* dissociation of adsorbed CH3NCH2 into adsorbed CH3NCH and H on Mo/N-terminated β-Mo2N(001): optB88-vdW//rev-vdW-DF2 (remark: the same calculation in rev-vdW-DF2 missed its lab check) energy barrier for the surface reaction from the adsorbed initial state 0.38 eV, transition-state energy relative to the gas-phase reactant -2.06 eV
* surface step RuO2(ads) → RuO(ads) + O(ads) on CsCl-structured RuSi(110) with mixed Ru/Si termination: RPBE//rev-vdW-DF2 (remark: the surface itself rearranges; the barrier may be too low, as DFT didn't follow the whole path; the barrier may be far too high, as the path may not begin at the reactant's lowest pose) energy barrier for the surface reaction from the adsorbed initial state 1.37 eV
* elementary step CH3CH* + * → CH3C* + H* on Co(0001): rev-vdW-DF2 (remark: this method missed its lab check) energy barrier for the surface reaction from the adsorbed initial state 0.08 eV
* HCOOH* → COOH* + H* on Mo(110) already carrying 6.2 × 10¹⁴ O adatoms/cm², periodic surface cell of 1.12 square nanometres: r2SCAN+rVV10//rev-vdW-DF2 (remark: the same calculation in rev-vdW-DF2 missed its lab check on clean surfaces' barriers; the layer rearranges into a higher form than its reference, and a lower one may exist; the barrier may be too high, as the path starts above the reactants' lowest state) energy barrier for the surface reaction from the adsorbed initial state 0.39 eV
* the reaction Ta(NH)F2* → Ta(NH)F* + F* on N-terminated ε-TaN(10-11): r2SCAN+rVV10//rev-vdW-DF2 (remark: the same calculation in rev-vdW-DF2 missed its lab check; an earlier saddle may be higher) energy barrier for the surface reaction from the adsorbed initial state 0.78 eV
* C2H4* dissociation to 2 CH2* on the Al/Co termination of CoAl(110): optB88-vdW//rev-vdW-DF2 (remark: the same calculation in rev-vdW-DF2 missed its lab check; the program warned about an electronic state) energy barrier for the surface reaction from the adsorbed initial state 1.26 eV, transition-state energy relative to the gas-phase reactant 0.02 eV
* reaction Mo(Cp)* → Mo(cyclo[CCHCHCHCH])* + H* on Si-terminated tetragonal MoSi2(112): r2SCAN+rVV10//rev-vdW-DF2 (remark: the same calculation in rev-vdW-DF2 missed its lab check) energy barrier for the surface reaction from the adsorbed initial state 2.23 eV
* SiClCH3* → SiCH3* + Cl* on the Si-terminated C54-TiSi2(111) surface: RPBE//rev-vdW-DF2 energy barrier for the surface reaction from the adsorbed initial state 0.43 eV
* dissociation step C2_ads → 2 C_ads on Cu(111): RPBE//rev-vdW-DF2 (remark: only an estimate, as no saddle converged; the top lies below the separated reactants or products) energy barrier for the surface reaction from the adsorbed initial state 2.86 eV
* CH3C(CH2)N* dissociation to CH3C(CH)N* + H* on the CoSi(100) surface exposing both Co and Si: r2SCAN+rVV10//rev-vdW-DF2 (remark: the same calculation in rev-vdW-DF2 missed its lab check; the energy of spin polarization is rev-vdW-DF2's; the slab's lower magnetic state isn't used) energy barrier for the surface reaction from the adsorbed initial state 0.60 eV
* the reaction CH3C(C)(CH3)NH2* → CH3C(CH3)NH2* + C* on Rh(111): rev-vdW-DF2 (remark: this method missed its lab check; the barrier may be too low, as DFT didn't follow the whole path) energy barrier for the surface reaction from the adsorbed initial state 1.11 eV
* Al–ligand bond cleavage on Al-terminated Al3Ti(110) (Al(CH3CH(CH3)O)Cl* → AlCl* + CH3CH(CH3)O*): RPBE//rev-vdW-DF2 (remark: the saddle has no imaginary mode on a rigid slab) energy barrier for the surface reaction from the adsorbed initial state 0.73 eV
* reaction Ru(dmpd)* → Ru(CH3C(CH)CHC(CH2)CH3)* + H* on Ru(10-15), dmpd: 2,4-dimethylpentadienyl: RPBE//rev-vdW-DF2 energy barrier for the surface reaction from the adsorbed initial state 1.14 eV
* the reaction CH2CHCHC* → CHCHCHC* + H* on Al-terminated RuAl(100): rev-vdW-DF2 (remark: this method missed its lab check) energy barrier for the surface reaction from the adsorbed initial state 1.22 eV
* iodine transfer from adsorbed SiBr3I to the Si-terminated TiSi(210) surface (b < c < a setting) to form adsorbed SiBr3: rev-vdW-DF2 (remark: this method missed its lab check; it probably has a faster way to split; DFT didn't follow the whole path) energy barrier for the surface reaction from the adsorbed initial state 0.11 eV, transition-state energy relative to the gas-phase reactant -0.86 eV
* elementary step CH3* + * → CH2* + H* on Ir(111): r2SCAN+rVV10//rev-vdW-DF2 (remark: the same calculation in rev-vdW-DF2 missed its lab check) energy barrier for the surface reaction from the adsorbed initial state 0.24 eV
* dissociation of SiCl2N(C(CH3)(NCH3))(CH3)* into SiClN(C(CH3)(NCH3))(CH3)* and Cl* on Ni-terminated δ-Ni2Si(100) (cell axes b < a < c): rev-vdW-DF2 (remark: this method missed its lab check) energy barrier for the surface reaction from the adsorbed initial state 0.25 eV
* the reaction Ta(CH3C(CH2)(CH3)N)(N(CH3)2)3* → Ta(N(CH3)2)3* + CH3C(CH2)(CH3)N* on Si-terminated TaSi2(10-12): optB88-vdW//rev-vdW-DF2 (remark: the same calculation in rev-vdW-DF2 missed its lab check; the barrier may be far too high, as the path may not begin at the reactant's lowest pose) energy barrier for the surface reaction from the adsorbed initial state 2.08 eV
* TiH(NH2)* → TiH* + NH2* on N/Ti-terminated TiN(100): RPBE//rev-vdW-DF2 energy barrier for the surface reaction from the adsorbed initial state 2.00 eV
* elementary step BH2Br* + * → BHBr* + H* on W(110): optB88-vdW//rev-vdW-DF2 (remark: the same calculation in rev-vdW-DF2 missed its lab check) energy barrier for the surface reaction from the adsorbed initial state 0.49 eV, transition-state energy relative to the gas-phase reactant -2.42 eV
* dissociation of adsorbed AlBrI3 into AlBrI2* and I* on Al-terminated Al3Ta(110): rev-vdW-DF2 (remark: this method missed its lab check; a bond is so stretched that an adsorbate may be little more than its pieces; an earlier saddle may be higher) energy barrier for the surface reaction from the adsorbed initial state 0.06 eV
* IrCl(CO)2* → IrCl(CO)* + CO* on Al/Ir-terminated IrAl(110): r2SCAN+rVV10//rev-vdW-DF2 (remark: the same calculation in rev-vdW-DF2 missed its lab check; the barrier may be too low, as DFT didn't follow the whole path) energy barrier for the surface reaction from the adsorbed initial state 0.07 eV
* Ni(CH2CHCH2)(CH2CCH2)(ads) → Ni(CH2CHCH2)(ads) + CH2CCH2(ads) on NiSi2(111) with Si termination: RPBE//rev-vdW-DF2 energy barrier for the surface reaction from the adsorbed initial state 0.67 eV
* CHCCHCHC(ads) → CCHCHC(ads) + CH(ads) on NbSi2(10-12) with Si termination: optB88-vdW//rev-vdW-DF2 (remark: the same calculation in rev-vdW-DF2 missed its lab check; the saddle has no imaginary mode on a rigid slab; the barrier may be too low, as DFT didn't follow the whole path) energy barrier for the surface reaction from the adsorbed initial state 1.39 eV
* splitting of chemisorbed CH3CCHC(CH3)O into adsorbed CH3CCHCCH3 and an oxygen adatom on Al-terminated θ-CuAl2(001): optB88-vdW//rev-vdW-DF2 (remark: the same calculation in rev-vdW-DF2 missed its lab check) energy barrier for the surface reaction from the adsorbed initial state 0.19 eV
* the reaction CH3N* → CH3* + N* on Si-terminated CoSi2(111): optB88-vdW//rev-vdW-DF2 (remark: the same calculation in rev-vdW-DF2 missed its lab check; the surface itself rearranges) energy barrier for the surface reaction from the adsorbed initial state 2.23 eV
* the reaction Al(dmap)(CH3)* → Al(dmap)* + CH3* on Al/Ni-terminated NiAl(110), dmap: 1-dimethylamino-2-propoxide: RPBE//rev-vdW-DF2 energy barrier for the surface reaction from the adsorbed initial state 0.93 eV